{"formula": "zinc-blende AlAs", "sg": "F-43m", "case": "interstitial Mn, in the lowest form on its migration path", "xc": "HSE", "remark": "not checked against measurements", "isotropic principal value of the elastic dipole (positive if it expands the crystal) (charge +2, Fermi level at the valence band top) [eV]": 6.6}